Simulation summary

According to ωB97M-V//r²SCAN+rVV10, the reaction Ga(CH3COO)3* + 3 H* (on O) → Ga vacancy holding 3 H + Ga(CH3COO)3(g) at a top Ga atom (originally bonded to 3 O) on bare β-Ga2O3(010) (1.37 nm² cell) (remark: not checked against measurements; a state may be metastable; the surface is metastable, as it has a lower form) has an energy required for desorption of the etch product of 5.21 eV.
According to HSE06-D3(BJ)//r²SCAN+rVV10, the reaction Zn* + 2 F* → ZnF2(g) at the added Zn atom (originally bonded to 5 F) on ZnF₂(110) with one added ZnF₂ unit (1.65 nm² cell) (remark: not checked against measurements) has an energy required for desorption of the etch product of 2.16 eV.
At the RPBE//r²SCAN+rVV10 level, the reaction Hf(CF3COO)* + 3 F* → Hf vacancy + HfF3(CF3COO)(g) at a top Hf atom (originally bonded to already come out onto the surface, 6.3 Å from its site, and has 6 F) on fluorinated monoclinic HfO2(-111), with 18.3 F per nm² (in a rebuilt form of the surface, 1.31 nm² cell) (remark: not checked against measurements; the surface has many rebuilt forms, and lower ones may exist; the surface is metastable, as it has a lower form) shows an energy required for desorption of the etch product of 0.20 eV.
At the rev-vdW-DF2//r²SCAN+rVV10 level, the reaction Sr(acac)2* → Sr vacancy + Sr(acac)2(g) at a top Sr atom (originally bonded to 7 F) on SrF2(111) (1.29 nm² cell) (remark: not checked against measurements; crowded by its periodic images) shows an energy required for desorption of the etch product of 4.48 eV.
At the HSE06-D3(BJ)//r²SCAN+rVV10 level, the reaction AlCl3(TMEDA)* + 3 H* (on O) → Al vacancy holding 3 H + AlCl3(TMEDA)(g) (TMEDA = tetramethylethylenediamine) at a top Al atom (originally bonded to 3 O) on bare amorphous Al₂O₃ surface (1.11 nm² cell) (remark: not checked against measurements; a state may be metastable; one patch of a glass that a learned potential made) shows an energy required for desorption of the etch product of 2.29 eV.
At the r²SCAN+rVV10 level, the reaction Zr(NH2)2* + 2 F* → Zr vacancy + ZrF2(NH2)2(g) at a top Zr atom (originally bonded to 6 F) on β-ZrF₄(100) surface (1.54 nm² cell) (remark: not checked against measurements; a state may be metastable) shows an energy required for desorption of the etch product of 4.17 eV.
According to rev-vdW-DF2//r²SCAN+rVV10, the reaction Al(Me2amd)2* + F* → Al vacancy + AlF(Me2amd)2(g) (Me2amd = N,N'-dimethylacetamidinate) at a top Al atom (originally bonded to 4 F and 2 O) on glassy AlOF (in a rebuilt form of the surface, 1.39 nm² cell) (remark: not checked against measurements; a state may be metastable; one site of one small amorphous model) has an energy required for desorption of the etch product of 3.72 eV.
At the HSE06-D3(BJ)//r²SCAN+rVV10 level, the reaction Zn(OH)2* → Zn vacancy + Zn(OH)2(g) at a top Zn atom (originally bonded to 4 F and 1 O) on (10-10) surface of fluorinated wurtzite-type ZnO, 11.9 F atoms/nm² (1.34 nm² cell) (remark: not checked against measurements; the surface is metastable, as it has a lower form) shows an energy required for desorption of the etch product of 3.16 eV.
At the ωB97M-V//r²SCAN+rVV10 level, the reaction ZrH2* + 2 F* → Zr vacancy + ZrH2F2(g) at a top Zr atom (originally bonded to already come out onto the surface, 6.4 Å from its site, and has 6 F) on fluorinated m-ZrO₂(-111) with 18.0 F/nm² (in a rebuilt form of the surface, 1.33 nm² cell) (remark: not checked against measurements; includes a rearrangement of the surface; the surface has many rebuilt forms, and lower ones may exist; the surface is metastable, as it has a lower form) shows an energy required for desorption of the etch product of 2.98 eV.
According to rev-vdW-DF2//r²SCAN+rVV10, the reaction Mo(CO)* → Mo(CO)(g) at the added Mo atom (originally bonded to 4 Mo) on Mo(110) surface with an adatom (1.75 nm² cell) (remark: not checked against measurements) has an energy required for desorption of the etch product of 6.94 eV.
According to RPBE//r²SCAN+rVV10, the reaction Cd(hfac)2* → Cd vacancy + Cd(hfac)2(g) at a top Cd atom (originally bonded to 7 F) on CdF₂ surface with (111) orientation (1.50 nm² cell) (remark: not checked against measurements) has an energy required for desorption of the etch product of -0.72 eV.
According to RPBE//r²SCAN+rVV10, the reaction Rh(acac)2* → Rh(acac)2(g) at the added Rh atom (originally bonded to 3 Rh) on Rh(111) with an adatom (1.55 nm² cell) (remark: not checked against measurements; its electronic state is in doubt; r2SCAN+rVV10's magnetism here may be an artefact) has an energy required for desorption of the etch product of -0.08 eV.
At the rev-vdW-DF2//r²SCAN+rVV10 level, the reaction Ni(PF3)* + 2 Cl* → Ni vacancy + NiCl2(PF3)(g) at a top Ni atom (originally bonded to 5 Cl) on NiCl2(10-14) (1.44 nm² cell) (remark: not checked against measurements; another spin state is close in energy; its electronic state is in doubt) shows an energy required for desorption of the etch product of 2.81 eV.
According to ωB97M-V//r²SCAN+rVV10, the reaction Ga(hfac)2* + F* → Ga vacancy + GaF(hfac)2(g) at a top Ga atom (originally bonded to 5 F) on GaF₃(01-12) slab at its fivefold-coordinated site (2.01 nm² cell) (remark: not checked against measurements; a state may be metastable) has an energy required for desorption of the etch product of 3.97 eV.
According to RPBE//r²SCAN+rVV10, the reaction Hf(py)* + 4 F* → HfF4(py)(g) (py = pyridine) at the added Hf atom (originally bonded to 6 F) on HfF4(100) with one added HfF4 unit (1.52 nm² cell) (remark: not checked against measurements) has an energy required for desorption of the etch product of -0.39 eV.
According to HSE06-D3(BJ)//r²SCAN+rVV10, the reaction MgBr2* → Mg vacancy + MgBr2(g) at a top Mg atom (originally bonded to 5 Cl) on MgCl2(10-14) (1.56 nm² cell) (remark: not checked against measurements) has an energy required for desorption of the etch product of 3.41 eV.
According to RPBE//r²SCAN+rVV10, the reaction Cu(acac)* + H* (on O) → Cu vacancy holding 1 H + Cu(acac)(g) at a top Cu atom (originally bonded to 1 O) on clean Cu₂O(111) surface (1.24 nm² cell) (remark: not checked against measurements; its electronic state is in doubt) has an energy required for desorption of the etch product of 0.91 eV.
According to rev-vdW-DF2//r²SCAN+rVV10, the reaction Sc(CO)* + 3 F* → Sc vacancy + ScF3(CO)(g) at a top Sc atom (originally bonded to 5 F) on ScF3(100) at its fivefold site (1.62 nm² cell) (remark: not checked against measurements; the vacancy's form may be peculiar to r2SCAN+rVV10) has an energy required for desorption of the etch product of 5.06 eV.
At the ωB97M-V//r²SCAN+rVV10 level, the reaction Y(acac)2* + F* → Y vacancy + YF(acac)2(g) at a top Y atom (originally bonded to 3 O and 3 F) on fluorinated Y₂O₃(111) surface of the bixbyite phase at a F coverage of 3.1 nm⁻² (1.94 nm² cell) (remark: not checked against measurements; a state may be metastable) shows an energy required for desorption of the etch product of 7.39 eV.
According to RPBE//r²SCAN+rVV10, the reaction Ru(acac)* → Ru(acac)(g) at the added Ru atom (originally bonded to 3 Ru) on Ru(0001) surface with an adatom (1.57 nm² cell) (remark: not checked against measurements; another spin state is close in energy; its electronic state is in doubt) has an energy required for desorption of the etch product of 3.62 eV.
At the HSE06-D3(BJ)//r²SCAN+rVV10 level, the reaction Al(NMe2)2* + F* → Al vacancy + AlF(NMe2)2(g) at a top Al atom (originally bonded to 5 F) on α-AlF3(01-12) at its fivefold site (1.92 nm² cell) (remark: not checked against measurements; a state may be metastable) shows an energy required for desorption of the etch product of 4.30 eV.
At the rev-vdW-DF2//r²SCAN+rVV10 level, the reaction InH* + 2 F* → In vacancy + InHF2(g) at a top In atom (originally bonded to 3 O and 3 F) on fluorinated In₂O₃(111) surface of the bixbyite phase at a F coverage of 3.4 nm⁻² (1.78 nm² cell) (remark: not checked against measurements; a state may be metastable) shows an energy required for desorption of the etch product of 4.12 eV.
According to r²SCAN+rVV10, the reaction Ti(acac)3* + F* → Ti vacancy + TiF(acac)3(g) at a top Ti atom (originally bonded to 4 O and 2 F) on fluorinated anatase TiO₂(101) (10.3 F nm⁻²) (1.16 nm² cell) (remark: not checked against measurements; a state may be metastable; crowded by its periodic images) has an energy required for desorption of the etch product of 3.51 eV.
According to RPBE//r²SCAN+rVV10, the reaction La(NH3)* + 3 F* → La vacancy + LaF3(NH3)(g) at a top La atom (originally bonded to 9 F) on LaF3(0001) (1.33 nm² cell) (remark: not checked against measurements) has an energy required for desorption of the etch product of 2.76 eV.
According to rev-vdW-DF2//r²SCAN+rVV10, the reaction ZrBr4* → Zr vacancy + ZrBr4(g) at a top Zr atom (originally bonded to 6 F) on β-ZrF4(100) (1.54 nm² cell) (remark: not checked against measurements; a state may be metastable) has an energy required for desorption of the etch product of 1.10 eV.
At the RPBE//r²SCAN+rVV10 level, the reaction Fe* + 2 Cl* → Fe vacancy + FeCl2(g) at a top Fe atom (originally bonded to 5 Cl) on FeCl₂ surface with (10-14) orientation (1.50 nm² cell) (remark: not checked against measurements; includes a rearrangement of the surface; its electronic state is in doubt; the vacancy's form may be peculiar to r2SCAN+rVV10) shows an energy required for desorption of the etch product of 0.19 eV.
At the RPBE//r²SCAN+rVV10 level, the reaction In(Me2amd)* + 2 F* → In vacancy + InF2(Me2amd)(g) (Me2amd = N,N'-dimethylacetamidinate) at a top In atom (originally bonded to 6 F) on InF₃ surface with (01-12) orientation (1.17 nm² cell) (remark: not checked against measurements) shows an energy required for desorption of the etch product of 2.71 eV.
At the r²SCAN+rVV10 level, the reaction La* + 3 Cl* → La vacancy + LaCl3(g) at a top La atom (originally bonded to 8 Cl) on LaCl₃ surface with (10-10) orientation (1.96 nm² cell) (remark: not checked against measurements) shows an energy required for desorption of the etch product of 4.93 eV.